| Formula | System | Theory | Remark | Result |
|---|---|---|---|---|
| α-cristobalite SiO$_2$(101) with 4.9 Q3 silanols per nm² | etch step (*NH)(*O)2SiF + CH3F(g) → (*O)2SiF2···*NH(CH3) (CH3F adding across the Si-N back bond; NH in place of one of the site's O neighbours), in-plane supercell area: 1.63 nm2 | r2SCAN+rVV10 | this method missed its lab check on barriers | activation barrier (from the adsorbed state) 2.53 eV; transition-state energy (relative to the separated reactants) 2.17 eV; reverse barrier 2.75 eV |
| silicon (100) surface, 2×1 dimer reconstruction, with one chlorine atom on each dimer atom | reaction Ge2H6 → GeH2(GeH3)* + H* (opening one of the surface's Si-Si bonds), 1.18 nm² periodic slab model | ωB97M-V//r2SCAN+rVV10 | r2SCAN+rVV10 missed its lab check on barriers; a lower path may exist | activation barrier (from the adsorbed state) 2.29 eV; transition-state energy (relative to the separated reactants) 2.00 eV |
| β-Si3N4(0001) with 6.0 OH and 6.0 NH per nm², carrying the product of Ru(dmbd)(CO)3 → Ru(dmbd)(CO)2* + CO | reaction Ru(dmbd)(CO)2* + H2 → Ru(dmbd)(CO)(H2)* + CO, 1.50 nm² periodic slab model | rev-vdW-DF2//r2SCAN+rVV10 | not checked against measurements; the adsorbed and transition states count from slightly different forms of the surface; the reference surface relaxed to a lower form; the slab has a lower form | activation barrier (from the adsorbed state) 1.67 eV |